Computed values

formula  space group  system  theory  average Sr 3d5/2 core-electron binding energy (CEBE) in the core-hole approach [eV]  maximum Sr 3d5/2 BE difference between sites [eV]
SrZrO3  Pnma  element: Sr  r2SCAN, with a core hole  130.99  0.00